formula; space group; case; functional; remark; isotropic HFCC of gold-197 [MHz]; dipolar part T of the ¹⁹⁷Au hyperfine coupling (A∥ = a_iso + 2T) [MHz]
diamond cubic elemental silicon; No. 227; Sn–Au complex (Sn(Si)–Au(Si)), charge 0, spin 1/2, about Cs symmetry, nucleus: Au with 3 Si at 2.36 to 2.40 Å and 1 Sn at 2.67 Å, part of the defect, 2.4 Å from the atom with the most spin; HSE06; "transition-metal guests' couplings missed their lab check; the orbital term is left out, and may be large"; -31.1; 19.6
3C-SiC; F-43m; Au on Si's site, 3C polytype, charge -2, spin 1/2, about Cs symmetry, nucleus: Au with 4 C at 2.14 to 2.15 Å, part of the defect, 2.14 Å from the atom with the most spin; HSE06; "transition-metal guests' couplings missed their lab check; the orbital term is left out, and may be large"; -66.2; 20.9